## Mg3Pr [Fm-3m]
GGA-PBEsol results
remark: doubtful
formation enthalpy: -0.05 eV per atom
experiment: formation enthalpy -46.7 kJ/mol

## NbMoCo2Si2 [Pmn21]
r²SCAN results
formation enthalpy: -0.56 eV per atom

## FeNi$_{2}$ [I4$_{1}$/amd, #141]
GGA-PBEsol results
formation enthalpy: -0.06 eV per atom

## Sc6As2PSb3 [C2/m]
r²SCAN results
formation enthalpy: -1.37 eV per atom

## KSn2Se4 [Cm]
PET-MAD-S 1.6 (machine-learned potential) results
formation enthalpy: -0.72 eV per atom

## AuCu$_{2}$Ta$_{3}$Zn$_{6}$ [Cmmm, #65]
SevenNet-0 (machine-learned potential) results
remark: doubtful: it relaxed to a cell whose proportions differ from the given one's by over 8%
formation enthalpy: -0.13 eV per atom

## F$_{3}$Nb$_{2}$O$_{2}$ [C2/c, #15]
SevenNet-0 (machine-learned potential) results
formation enthalpy: -2.68 eV per atom

## O$_{6}$Ta$_{2}$V [C2/m, #12]
LDA results
remark: doubtful: it includes the strain energy of another functional's geometry
formation enthalpy: -2.79 eV per atom